Calculated properties

crystal; space group; system; functional; remark; result
amorphous indium gallium zinc oxide with an atomic ratio of In:Ga:Zn = 1:3:2; -; O atom (bonded to 2 Ga and 1 Zn at 1.82 to 1.96 Å), defect-free, quenched sample 8; r2SCAN with semicore states; "such values missed their lab check; a learned potential made the glass"; ¹⁷O quadrupole coupling C_Q (eQV_zz/h) 5.36 MHz
gas-phase dissociative electron attachment e⁻ + PMe2(tBu) → PMe(tBu)⁻ + CH3; -; -; ωB97M-V//ωB97X-D3(BJ); not checked against measurements; thermodynamic energy threshold E_thr at 0 K 2.35 eV
fluorinated m-HfO2(-111) at a coverage of 18.3 F atoms nm⁻²; -; C atom (bonded to 2 O and C) of intact adsorbed CF3COOH, coverage 0.76 per nm²; r2SCAN ΔSCF on r2SCAN+rVV10 geometries; "not checked against measurements; the surface is metastable, as it has a lower form; a bond of the surface opens; less sure, as electrons probably drifted into a level that the hole pulls down"; "C 1s binding energy shift relative to C bonded to 2 O and C in gas-phase CF3COOH 0.32 eV; ΔBE_final-state(C 1s) vs. C bonded to 2 O and C in CF3COOH(g) -1.52 eV"
Al(CH3)2Cl adsorbed on Al-terminated RuAl(100) precovered with 2.5 (EtCp) per nm²; -; 1.61 nm² cell; optB88-vdW//rev-vdW-DF2; "the same calculation in rev-vdW-DF2 missed its lab check on clean surfaces; the search may have missed a lower arrangement of the layer"; adsorption energy (negative values indicate binding) -0.90 eV
the reactant complex of the gas-phase silylation ReCl5 + SiH4 → Re(SiH3)Cl4 + HCl; -; triplet; ωB97X-V; -; "d(Re–H) of the additional bond between the reactants 1.99 Å; Re-H MBO (additional reactant–reactant bond) 0.27; q_Hirshfeld (first reactant fragment) -0.13 e; fragment spin population of reactant 1 2.00"
4H-SiC; P63mc; Si on C's site next to Ti on Si's site, 4H polytype, charge +3, Cs symmetry, atom: the defect's Si, with 4 C, 1 Ti and 3 Si as neighbours; r2SCAN; the ground state's spin is unsure; "on-site force constant along the stiffest axis (all other atoms fixed) 33.5 eV/Å²; on-site force constant along the intermediate principal axis (all other atoms fixed) 27.8 eV/Å²; self-force constant along the softest principal axis with the rest of the lattice frozen 23.6 eV/Å²"
HfZrO4; Pc; C on O's site next to C on O's site, polar orthorhombic phase, Hf and Zr in alternate (001) planes, charge +1, spin 1/2, on the O site with 2 Hf and 2 Zr at a mean 2.19 Å and the O site with 2 Hf and 2 Zr at a mean 2.19 Å, about C1 symmetry, nucleus: O with 2 Hf at 2.05 to 2.12 Å and 1 Zr at 2.06 Å, 2.71 Å from the atom with the most spin; HSE06; this charge is never the stable one; p-orbital spin population in the atom's PAW sphere 0.016 electrons
m-ZrO2; -; complex formed by hydrogen at an interstitial site and niobium replacing zirconium, in its lowest form at each charge; HSE06; not checked against measurements; "change in defect formation energy at -1.5% volumetric strain under hydrostatic deformation, charge state 0 -49 meV; change in defect formation energy at +1.5% volumetric strain under hydrostatic deformation, charge state 0 51 meV; change in defect formation energy at -2% biaxial strain in the (001) plane for charge state 0 70 meV; change in defect formation energy at +2% biaxial strain in the (001) plane for charge state 0 -33 meV; ΔE_f (q = 0) at -1% strain under uniaxial stress along [100] -10 meV; ΔE_f (q = 0) at +1% strain under uniaxial stress along [100] 9 meV"
fluorine diffusion from below toward the Mo(100) surface; -; 1.3 F atoms/nm², from its most stable site 2.15 to 4.3 Å deep to that up to 2.15 Å deep; BEEF-vdW + harmonic transition-state theory on rescaled rev-vdW-DF2 geometries and vibrations; not checked against measurements; "lg(k/s⁻¹) at 200 °C 10.0; lg(k/s⁻¹) at 300 °C 10.5; lg(k/s⁻¹) at 400 °C 10.9"
Si0.5Ge0.5(100)-(2×1), with one H on each dimer atom, then modified (added HF: 2.4 per nm²); -; recoil ejection of SiH2 from the surface, kick along the outward normal to the group SiH2 as a whole, which has 2 Si-Ge bonds to the surface and whose Si lies 2.95 Å below the highest atom, 1.22 nm² cell at 0 K, one trajectory after a recoil of 5.216 eV; r2SCAN molecular dynamics; -; "instantaneous restoring force experienced by the SiH2 moiety at time 145.3 fs 0.13 eV/Å; instantaneous restoring force experienced by the SiH2 moiety at time 178.3 fs 0.15 eV/Å; instantaneous restoring force experienced by the SiH2 moiety at time 214.3 fs 0.06 eV/Å; instantaneous restoring force experienced by the SiH2 moiety at time 253.3 fs 0.08 eV/Å; instantaneous restoring force experienced by the SiH2 moiety at time 296.8 fs 0.08 eV/Å"
beta-Si3N4; P63/m; Tc on Si's site, charge 0, spin 1/2, about Cs symmetry, nucleus: Si with 4 N at 1.72 to 1.73 Å, 5.32 Å from the atom with the most spin, mean of 2 alike; PBEsol on HSE06 geometries; the isotropic part lacks core polarization; "isotropic hyperfine interaction with the ²⁹Si nucleus -3.50 MHz; silicon-29 dipolar hyperfine coupling constant (A∥ − A_iso)/2 -0.36 MHz"
protolytic equilibrium [Ba(C4H4O6)(H2O)6] ⇌ [Ba(C4H4O6)(OH)(H2O)5]⁻ + H⁺ in aqueous medium; -; ligand, in any protonation state: L-tartrate; PBE0-D3(BJ)/SMD//B3LYP-D4 with 12 explicit outer waters; "the same calculation in ωB97M-V/SMD missed its lab check; the method's mean absolute error on like measurements is 2.2 log units"; dissociation constant (pKa, 25 °C) 16.0
the reaction Si3H8* → SiH3SiHSiH3* + H* on Ni-terminated δ-Ni2Si(100) (axes b < a < c) precovered with 5.7 CO per nm²; -; 1.05 nm² cell; harmonic transition-state theory on r2SCAN+rVV10//rev-vdW-DF2; the same calculation in rev-vdW-DF2 missed its lab check on clean surfaces' barriers; log₁₀ of the reaction probability per gas-surface collision at 300 °C, without blocking by the layer 0.0
reaction of adsorbed cyclo[CCH2CHCHCCHCHCH] with adsorbed O to adsorbed cyclo[CCHCHCHCCHCHCH] and OH on Rh(100); -; -; harmonic transition-state theory on optB88-vdW//rev-vdW-DF2; the same calculation in rev-vdW-DF2 missed its lab check on barriers; "log10 of the forward rate constant in s⁻¹ at 200 °C, per site at unit coverages 4.4; log10 of the forward rate constant in s⁻¹ at 300 °C, per site at unit coverages 5.9; log10 of the forward rate constant in s⁻¹ at 400 °C, per site at unit coverages 7.0; log10 of the backward rate constant in site⁻¹ s⁻¹ at 300 °C and unit coverages 4.8"
VSi2; P6222; complex formed by a vacancy on the vanadium sublattice and hydrogen at an interstitial site; RPBE + defect scattering theory; "not checked against measurements; only the initial slope, as a whole at.% may add far less"; average residual resistivity per at.% over crystal directions, dilute limit 63.5 μΩ cm per at.%
NbSi2; P6222; dissolved Mg, rich limits set by the pure elements or spontaneous vacancies, ignoring other compounds; r2SCAN; this method missed its lab check; "equilibrium E_a for Si-vacancy-assisted diffusion from the ground-state site, Nb-rich 2.45 eV; activation energy for Si-vacancy-mediated diffusion at equilibrium under Si-rich conditions, referenced to the most stable site 3.25 eV"
amorphous In-Zn oxide (In:Zn = 1:3); -; "O atom (bonded to 1 In and 3 Zn; 3.58 Å from the defect) at interstitial H (charge -1; as a hydroxyl; nearest metals Zn at 2.4 Å, Zn at 2.9 Å, In at 2.9 Å, Zn at 2.9 Å and In at 3.0 Å)"; r2SCAN; "such values missed their lab check; a learned potential made the glass; it may ionize in a larger cell; metals trap two of the electrons, and in HSE06 such forms are almost never as stable as charge +1; includes a lasting rearrangement of the glass"; "¹⁷O quadrupole coupling C_Q (eQV_zz/h) 2.60 MHz; electric field gradient asymmetry parameter 0.25"
reduced-density amorphous InGaZnO4 (ρ = 5.53 g cm⁻³); -; "O atom (bonded to 1 In, 1 Ga and 2 Zn; 3.07 Å from the defect) at an O vacancy with one H 2.2 Å away (charge -1; as H on metal; the missing O was bonded to 2 In and 1 Ga; the metals nearest to the vacant site are In at 1.4 Å, In at 1.9 Å, Ga at 2.9 Å, Zn at 3.0 Å and Ga at 3.1 Å)"; r2SCAN; "such values missed their lab check; a learned potential made the glass; it may ionize in a larger cell; metals trap two of the electrons, and in HSE06 such forms are almost never as stable as charge +1"; "¹⁷O quadrupole coupling C_Q (eQV_zz/h) -2.81 MHz; electric field gradient asymmetry parameter 0.62"
free-standing (100) slab of polar orthorhombic (Pca21) Hf0.5Zr0.5O2 with 6 cation layers; -; polar axis c, Hf and Zr in alternate planes, 1×2 cell, bare, doped with 2 Ga for Hf and 1 O vacancy per 51 Å² cell, dopants in the second cation layer at the face with the lower vacuum level before doping; one-shot HSE06 on r2SCAN+rVV10 orbitals and geometries; "the same calculation in r2SCAN+rVV10 missed its lab check; the doped film is only metastable; the doped film is only metastable with the dopants in the middle"; E_seg of Ga from mid-film, negative = favorable -0.535 eV per Ga
RuO4* dissociation to RuO3* + O* on H/Ru(10-15) with 14.8 H atoms/nm²; -; 1.35 nm² cell; optB88-vdW//rev-vdW-DF2; "the same calculation in rev-vdW-DF2 missed its lab check on clean surfaces' barriers; the layer has a lower arrangement that the search missed; further bonds break past the saddle"; "transition-state energy referenced to the vapour-phase reactant -4.07 eV; ΔΔE_TS (covered − clean, each vs. gas phase) 2.38 eV"
α-cristobalite SiO2(101) with 4.9 single silanols per nm², then modified (added HCl: 0.6 per nm²); -; recoil ejection of H2O from the surface, kick along the outward normal to the group H2O as a whole, which has no covalent bonds to the surface and whose O lies 0.34 Å below the highest atom, 1.63 nm² cell at 0 K; r2SCAN; -; "mean internal O-H bond length of the group before the kick 0.96 Å; O-H distance at its nearest contact with the surface (before the kick) 1.71 Å; net charge of the group from Bader analysis before the impulse 0.02 e; pre-kick Bader charge of the kicked O -1.39 e"
CoSi2; Fm-3m; cleavage through a sheet of Si on Co sites in the (111) plane, fluorite-type structure, 2.05 Si per nm² or 1 per 4 primitive cells of the plane, neutral cell, cut between atomic planes 1.53 Å apart, with Si outermost on both sides; RPBE on rescaled r2SCAN geometries; not checked against measurements; "change in relaxed cleavage energy per silicon atom (energy of segregation from the crystal to the cleaved surface, negative means embrittlement) -0.76 eV; relative change in relaxed cleavage energy compared with the pristine crystal -9.2 %; ideal work of separation to form two relaxed surfaces 2.38 J/m^2"
WO3; P21/c; manganese at an interstitial site; r2SCAN; this charge state isn't settled; net atomic charge of Mn from Bader analysis, defect charge state +7 2.10 e
fluorinated bixbyite-type In2O3(111) with a bridging F density of 3.4 nm⁻²; -; recoil ejection of O from the surface, kick along the outward normal to the O atom, which has 3 O-In bonds to the surface and lies 0.63 Å below the highest atom, 1.78 nm² cell at 0 K; r2SCAN molecular dynamics; not checked against measurements; "estimated residual outward kinetic energy of O after escape, for a recoil energy of 6.958 eV 0.15 eV; estimated residual outward kinetic energy of O after escape, for a recoil energy of 9.058 eV 2.48 eV"
bixbyite Dy2O3; -; platinum replacing dysprosium, on the 24d site with 6 O neighbours at a mean 2.28 Å; r2SCAN; -; "net atomic charge of Pt from Bader analysis, defect charge state +3 1.87 e; net atomic charge of Pt from Bader analysis, defect charge state +2 1.72 e; net atomic charge of Pt from Bader analysis, defect charge state +1 1.51 e; net atomic charge of Pt from Bader analysis, defect charge state 0 1.17 e; net atomic charge of Pt from Bader analysis, defect charge state -1 0.73 e; net atomic charge of Pt from Bader analysis, defect charge state -3 -0.19 e"
the gas-phase protolysis Sc(Me-amd)Cp2 + HI → Sc(Me-amd)CpI + CpH; -; Me-amd: N,N'-dimethylacetamidinate; PBE0-D3(BJ)//ωB97X-D3(BJ); the same calculation in ωB97M-V missed its lab check on transition metals' reaction enthalpies; enthalpy change from reactants to products at 298 K -29.6 kJ mol⁻¹
zincblende BAs; -; oxygen at an interstitial site, neutral; PBEsol (partly with r2SCAN force constants) + T-matrix; "not checked against measurements; from a small supercell, whose images affect the defect strongly; rough, as an atom is too loosely held to be harmonic"; lowest resonant phonon-scattering frequency, sharp or broad, from the scattering phase shifts 1.3 THz
amorphous In-Zn oxide (In:Zn = 1:2); -; "O atom (of a hydroxyl; neighbours Zn at 1.97 Å (which has 4 O), Zn at 2.13 Å (5 O), In at 2.41 Å (6 O); H at 0.972 Å; 0.97 Å from the defect) at interstitial H (charge -1; as a hydroxyl; nearest metals Zn at 2.5 Å, Zn at 2.5 Å, In at 2.7 Å, In at 2.9 Å and Zn at 3.0 Å)"; r2SCAN ΔSCF; "a learned potential made the glass; it may ionize in a larger cell; metals trap two of the electrons, and in HSE06 such forms are almost never as stable as charge +1; includes a lasting rearrangement of the glass; without the cell's charged background, about 0.2 eV higher per unit of positive charge"; oxygen 1s core-level binding energy minus its mean value in the film without defects 2.02 eV
barium-doped Hf0.25Zr0.75O2, antipolar orthorhombic phase (Pbca), 3.12% of cation sites doped, 1.56% of oxygen sites vacant as compensation; -; stress-free, one quasi-random Zr24Hf7BaO63 cell; HSE06 on r2SCAN+rVV10 geometries; not checked against measurements; "highest occupied state relative to that of the ferroelectric Pca2_1 phase (anion alignment) -0.10 eV; conduction-band offset relative to the polar Pca21 phase (anion-aligned) 0.01 eV"
gaseous ClNO2; -; name: nitryl chloride; G0W0@ωB97X-D3(BJ)//ωB97X-D3(BJ); not checked against measurements; "binding energy of occupied level 9 counted down from the HOMO, degenerate levels counted once 21.9 eV; binding energy of occupied level 10 counted down from the HOMO, degenerate levels counted once 27.6 eV; binding energy of occupied level 11 counted down from the HOMO, degenerate levels counted once 34.4 eV; binding energy of occupied level 12 counted down from the HOMO, degenerate levels counted once 39.6 eV"
gas-phase abstraction SiH(N(CH3)2)3 + NH2 → Si(N(CH3)2)3 + NH3; -; -; r2SCAN-D4//ωB97X-D3(BJ); the same calculation in ωB97M-V missed its lab check on activation energies; activation enthalpy at 298 K relative to the separated reactants on the doublet surface -7.3 kJ mol⁻¹
bare α-Al2O3(1-102); -; ordered monolayer of the sulfonic acid C18H38O3S (R-SO3H → RSO3* + H*, R = octadecyl, H* on a surface anion), 2.74 molecules per nm², 2 per cell; rev-vdW-DF2; -; "number of gauche dihedrals in the tail chains 0 per cell; mean number of adsorbate–substrate bonds 2 per molecule; mean bond length between adsorbate O and surface Al 1.92 Å"